{"compound": "amorphous 46.2TiO2–20Nb2O5–18.5Ta2O5–15.4Bi2O3 (mol%)", "method": "r2SCAN+rVV10", "remark": "a learned potential made the glass", "density [g/cm³]": 6.007, "Young's modulus [GPa]": 76.3, "average number of nearest neighbors per cation": 5.59, "average bond length [angstrom]": 2.027, "formation energy [eV/atom]": -2.79}
{"compound": "amorphous Si0.72Y0.23Al0.05O0.873N0.658", "method": "r2SCAN+rVV10", "remark": "a learned potential made the glass", "density [g/cm³]": 3.431, "Young's modulus [GPa]": 135, "average number of nearest neighbors per cation": 4.56, "average bond length [angstrom]": 1.916, "formation energy [eV/atom]": -2.30}
{"compound": "amorphous Si39Te33Se28", "method": "r2SCAN with HSE06's shift", "remark": "a learned potential made the glass; this method failed a lab check: Tauc gap, between like materials", "calculated optical gap E_opt from Tauc extrapolation [eV]": 1.64}
{"compound": "amorphous 53.8Ga2O3–46.2GeO2 (mol%)", "method": "r2SCAN with HSE06's shift", "remark": "a learned potential made the glass", "index of refraction (n) for 633 nm light": 1.842}
{"compound": "amorphous 87.6SiO2–12.4B2O3 (mol%)", "method": "r2SCAN+rVV10", "remark": "a learned potential made the glass", "density [g/cm³]": 2.144, "Young's modulus [GPa]": 54.5, "average number of nearest neighbors per cation": 3.77, "average bond length [angstrom]": 1.575, "formation energy [eV/atom]": -2.88}
{"compound": "amorphous Ge27Te73", "method": "r2SCAN with HSE06's shift", "remark": "a learned potential made the glass", "index of refraction (n) for 1550 nm light": 4.299}
{"compound": "amorphous Al50Si28Y22 oxynitride with 20% N", "method": "r²SCAN", "remark": "a learned potential made the glass", "static relative permittivity ε_r": 9.99}
{"compound": "amorphous Si0.94Zr0.06O0.138N1.241", "method": "r2SCAN+rVV10", "remark": "a learned potential made the glass", "density [g/cm³]": 3.248, "Young's modulus [GPa]": 243, "average number of nearest neighbors per cation": 4.10, "average bond length [angstrom]": 1.768, "formation energy [eV/atom]": -1.27}
{"compound": "amorphous 88.9SiO2–11.1La2O3 (mol%)", "method": "r2SCAN with HSE06's shift", "remark": "a learned potential made the glass", "index of refraction (n) for 633 nm light": 1.591}
{"compound": "amorphous Ge16As5Se79", "method": "r2SCAN with HSE06's shift", "remark": "a learned potential made the glass", "index of refraction (n) for 1550 nm light": 2.556}
{"compound": "amorphous N36H30B18Si16 (2.051 g/cm3)", "method": "r2SCAN with HSE06's shift", "remark": "a learned potential made the glass; this method failed a lab check: refractive index", "index of refraction (n) for 633 nm light": 1.880}
{"compound": "amorphous As40Se60", "method": "r2SCAN with HSE06's shift", "remark": "a learned potential made the glass", "index of refraction (n) for 1550 nm light": 2.830}